Computed values

Q: What does LAK on r²SCAN geometries give for an O atom (bonded to 1 In, 1 Ga and 2 Zn; 3.32 Å from the defect) at an O vacancy holding one H (charge -1; as H on metal; the missing O was bonded to 1 In, 1 Ga and 2 Zn; nearest metals In at 1.9 Å, Ga at 1.9 Å, Zn at 2.4 Å, Zn at 2.4 Å and Zn at 3.4 Å) in amorphous In-Ga-Zn oxide (In:Ga:Zn = 2:1:3) (remark: such values missed their lab check; a learned potential made the glass; it may ionize in a larger cell; metals trap two of the electrons, and in HSE06 such forms are almost never as stable as charge +1)?
A: The oxygen-17 quadrupolar coupling C_Q is 1.92 MHz.

Q: What does HSE06 on r²SCAN geometries give for an O atom (bonded to 1 Ga and 2 Zn; 3.68 Å from the defect) at interstitial H (charge +1; as a hydroxyl; nearest metals Zn at 2.5 Å, Zn at 2.7 Å, In at 2.7 Å, Zn at 2.7 Å and Ga at 2.8 Å) in amorphous In-Ga-Zn oxide (In:Ga:Zn = 1:3:6) (remark: such values missed their lab check; a learned potential made the glass; includes a lasting rearrangement of the glass)?
A: The oxygen-17 quadrupolar coupling C_Q is 3.57 MHz.

Q: What does LAK on r²SCAN geometries give for an O atom (bonded to 4 In at 2.15 to 2.26 Å) in amorphous In-Ga-Zn-O (In:Ga:Zn = 10:1:1) (non-defective cell, melt-quench realization 1) (remark: such values missed their lab check; a learned potential made the glass)?
A: The oxygen-17 quadrupolar coupling C_Q is 1.66 MHz.

Q: What does DFT-r2SCAN give for an O atom (bonded to 3 In and 1 Zn; 3.80 Å from the defect) at interstitial H (charge +1; as a hydroxyl; nearest metals In at 2.3 Å, Zn at 2.5 Å, In at 2.6 Å, In at 2.6 Å and In at 2.9 Å) in amorphous In-Zn oxide (In:Zn = 1:1) (remark: such values missed their lab check; a learned potential made the glass)?
A: The oxygen-17 quadrupolar coupling C_Q is 2.44 MHz and the η (EFG) is 0.66.